Computed values

gaseous Ru(PF3)4, name: tetrakis(trifluorophosphine)ruthenium / binary-encounter-Bethe (BEB) theory on Hartree-Fock orbitals with an ωB97M-V threshold (remark: not checked against measurements; Hartree-Fock's electronic state may differ from DFT's) / Maxwell-averaged electron ionisation rate coefficient ⟨σv⟩ at T<sub>e</sub> = 2 eV: 3.5e-16 m³/s / Maxwell-averaged electron ionisation rate coefficient ⟨σv⟩ at T<sub>e</sub> = 3 eV: 2.5e-15 m³/s / Maxwell-averaged electron ionisation rate coefficient ⟨σv⟩ at T<sub>e</sub> = 5 eV: 1.7e-14 m³/s / Maxwell-averaged electron ionisation rate coefficient ⟨σv⟩ at T<sub>e</sub> = 10 eV: 1.1e-13 m³/s
gaseous TiF2(NH2), name: amidodifluorotitanium / binary-encounter-Bethe (BEB) theory on Hartree-Fock orbitals with an ωB97M-V threshold (remark: not checked against measurements; Hartree-Fock's electronic state may differ from DFT's) / Maxwell-averaged electron ionisation rate coefficient ⟨σv⟩ at T<sub>e</sub> = 2 eV: 1.8e-16 m³/s / Maxwell-averaged electron ionisation rate coefficient ⟨σv⟩ at T<sub>e</sub> = 3 eV: 1.2e-15 m³/s / Maxwell-averaged electron ionisation rate coefficient ⟨σv⟩ at T<sub>e</sub> = 5 eV: 7.5e-15 m³/s / Maxwell-averaged electron ionisation rate coefficient ⟨σv⟩ at T<sub>e</sub> = 10 eV: 4.2e-14 m³/s
gaseous TaOCl2, name: dichlorooxotantalum / binary-encounter-Bethe (BEB) theory on Hartree-Fock orbitals with an ωB97M-V threshold (remark: not checked against measurements; Hartree-Fock's electronic state may differ from DFT's) / Maxwell-averaged electron ionisation rate coefficient ⟨σv⟩ at T<sub>e</sub> = 2 eV: 1.8e-16 m³/s / Maxwell-averaged electron ionisation rate coefficient ⟨σv⟩ at T<sub>e</sub> = 3 eV: 1.7e-15 m³/s / Maxwell-averaged electron ionisation rate coefficient ⟨σv⟩ at T<sub>e</sub> = 5 eV: 1.2e-14 m³/s / Maxwell-averaged electron ionisation rate coefficient ⟨σv⟩ at T<sub>e</sub> = 10 eV: 7.1e-14 m³/s
gaseous OsOCl3, name: trichlorooxoosmium / binary-encounter-Bethe (BEB) theory on Hartree-Fock orbitals with an ωB97M-V threshold (remark: not checked against measurements; Hartree-Fock's electronic state may differ from DFT's) / Maxwell-averaged electron ionisation rate coefficient ⟨σv⟩ at T<sub>e</sub> = 2 eV: 1.7e-16 m³/s / Maxwell-averaged electron ionisation rate coefficient ⟨σv⟩ at T<sub>e</sub> = 3 eV: 1.8e-15 m³/s / Maxwell-averaged electron ionisation rate coefficient ⟨σv⟩ at T<sub>e</sub> = 5 eV: 1.4e-14 m³/s / Maxwell-averaged electron ionisation rate coefficient ⟨σv⟩ at T<sub>e</sub> = 10 eV: 8.5e-14 m³/s
gaseous HfCp2(OH)2, name: bis(cyclopentadienyl)dihydroxohafnium / binary-encounter-Bethe (BEB) theory on Hartree-Fock orbitals with an ωB97M-V threshold (remark: not checked against measurements; Hartree-Fock's electronic state may differ from DFT's) / Maxwell-averaged electron ionisation rate coefficient ⟨σv⟩ at T<sub>e</sub> = 2 eV: 9.7e-16 m³/s / Maxwell-averaged electron ionisation rate coefficient ⟨σv⟩ at T<sub>e</sub> = 3 eV: 6.6e-15 m³/s / Maxwell-averaged electron ionisation rate coefficient ⟨σv⟩ at T<sub>e</sub> = 5 eV: 3.9e-14 m³/s / Maxwell-averaged electron ionisation rate coefficient ⟨σv⟩ at T<sub>e</sub> = 10 eV: 1.9e-13 m³/s
gaseous Mo(CO)(NH3), name: ammine(carbonyl)molybdenum / binary-encounter-Bethe (BEB) theory on Hartree-Fock orbitals with an ωB97M-V threshold (remark: not checked against measurements; Hartree-Fock's electronic state may differ from DFT's) / Maxwell-averaged electron ionisation rate coefficient ⟨σv⟩ at T<sub>e</sub> = 2 eV: 1.9e-15 m³/s / Maxwell-averaged electron ionisation rate coefficient ⟨σv⟩ at T<sub>e</sub> = 3 eV: 7.8e-15 m³/s / Maxwell-averaged electron ionisation rate coefficient ⟨σv⟩ at T<sub>e</sub> = 5 eV: 3e-14 m³/s / Maxwell-averaged electron ionisation rate coefficient ⟨σv⟩ at T<sub>e</sub> = 10 eV: 1.1e-13 m³/s
gaseous RuCp2, name: bis(cyclopentadienyl)ruthenium / binary-encounter-Bethe (BEB) theory on Hartree-Fock orbitals with an ωB97M-V threshold (remark: not checked against measurements; Hartree-Fock's electronic state may differ from DFT's) / Maxwell-averaged electron ionisation rate coefficient ⟨σv⟩ at T<sub>e</sub> = 2 eV: 2e-15 m³/s / Maxwell-averaged electron ionisation rate coefficient ⟨σv⟩ at T<sub>e</sub> = 3 eV: 1.1e-14 m³/s / Maxwell-averaged electron ionisation rate coefficient ⟨σv⟩ at T<sub>e</sub> = 5 eV: 5.2e-14 m³/s / Maxwell-averaged electron ionisation rate coefficient ⟨σv⟩ at T<sub>e</sub> = 10 eV: 2.2e-13 m³/s
gaseous LaCl3(AsH3), name: (arsine)trichlorolanthanum / binary-encounter-Bethe (BEB) theory on Hartree-Fock orbitals with an ωB97M-V threshold (remark: not checked against measurements; Hartree-Fock's electronic state may differ from DFT's) / Maxwell-averaged electron ionisation rate coefficient ⟨σv⟩ at T<sub>e</sub> = 2 eV: 3.9e-16 m³/s / Maxwell-averaged electron ionisation rate coefficient ⟨σv⟩ at T<sub>e</sub> = 3 eV: 3.8e-15 m³/s / Maxwell-averaged electron ionisation rate coefficient ⟨σv⟩ at T<sub>e</sub> = 5 eV: 2.7e-14 m³/s / Maxwell-averaged electron ionisation rate coefficient ⟨σv⟩ at T<sub>e</sub> = 10 eV: 1.4e-13 m³/s
gaseous InCl2(StBu), name: (tert-butanethiolato)dichloroindium / binary-encounter-Bethe (BEB) theory on Hartree-Fock orbitals with an ωB97M-V threshold (remark: not checked against measurements) / Maxwell-averaged electron ionisation rate coefficient ⟨σv⟩ at T<sub>e</sub> = 2 eV: 4.6e-16 m³/s / Maxwell-averaged electron ionisation rate coefficient ⟨σv⟩ at T<sub>e</sub> = 3 eV: 4.1e-15 m³/s / Maxwell-averaged electron ionisation rate coefficient ⟨σv⟩ at T<sub>e</sub> = 5 eV: 2.9e-14 m³/s / Maxwell-averaged electron ionisation rate coefficient ⟨σv⟩ at T<sub>e</sub> = 10 eV: 1.6e-13 m³/s
gaseous SiMe2(OSiMe3), name: dimethyl(trimethylsiloxo)silicon / binary-encounter-Bethe (BEB) theory on Hartree-Fock orbitals with an ωB97M-V threshold (remark: not checked against measurements) / Maxwell-averaged electron ionisation rate coefficient ⟨σv⟩ at T<sub>e</sub> = 2 eV: 7.9e-16 m³/s / Maxwell-averaged electron ionisation rate coefficient ⟨σv⟩ at T<sub>e</sub> = 3 eV: 4.8e-15 m³/s / Maxwell-averaged electron ionisation rate coefficient ⟨σv⟩ at T<sub>e</sub> = 5 eV: 2.8e-14 m³/s / Maxwell-averaged electron ionisation rate coefficient ⟨σv⟩ at T<sub>e</sub> = 10 eV: 1.5e-13 m³/s
gaseous WOCl3, name: trichlorooxotungsten / binary-encounter-Bethe (BEB) theory on Hartree-Fock orbitals with an ωB97M-V threshold (remark: not checked against measurements; Hartree-Fock's electronic state may differ from DFT's) / Maxwell-averaged electron ionisation rate coefficient ⟨σv⟩ at T<sub>e</sub> = 2 eV: 2.1e-16 m³/s / Maxwell-averaged electron ionisation rate coefficient ⟨σv⟩ at T<sub>e</sub> = 3 eV: 1.9e-15 m³/s / Maxwell-averaged electron ionisation rate coefficient ⟨σv⟩ at T<sub>e</sub> = 5 eV: 1.4e-14 m³/s / Maxwell-averaged electron ionisation rate coefficient ⟨σv⟩ at T<sub>e</sub> = 10 eV: 8.4e-14 m³/s
gaseous OsF5, name: osmium pentafluoride / binary-encounter-Bethe (BEB) theory on Hartree-Fock orbitals with an ωB97M-V threshold (remark: not checked against measurements; Hartree-Fock's electronic state may differ from DFT's) / Maxwell-averaged electron ionisation rate coefficient ⟨σv⟩ at T<sub>e</sub> = 2 eV: 1.3e-17 m³/s / Maxwell-averaged electron ionisation rate coefficient ⟨σv⟩ at T<sub>e</sub> = 3 eV: 2.2e-16 m³/s / Maxwell-averaged electron ionisation rate coefficient ⟨σv⟩ at T<sub>e</sub> = 5 eV: 2.9e-15 m³/s / Maxwell-averaged electron ionisation rate coefficient ⟨σv⟩ at T<sub>e</sub> = 10 eV: 2.7e-14 m³/s